Simulation summary

compound & system & theory & remark & minimum Ta–F bond length [angstrom] & largest bonded Ta–F distance [angstrom] & adsorbate–substrate bond distance d(Ta–Si) [angstrom] & height along the surface normal, measured from the adsorbate-free slab's topmost heavy atom [angstrom] \\
\hline
bare, unpassivated NiSi(010) (space group No. 62, Pnma setting, b shortest) & Ta atom (in F4Ta; bonded to 4 F, and to Si of the surface) of reacted TaF5 (split into F4Ta (on Si) and F (on Si)), coverage = 0.89/nm2 & r2SCAN+rVV10 & the thin slab distorts; the surface is metastable, as it has a lower form; other products may be lower & 1.84 & 2.16 & 2.52 & 2.1 \\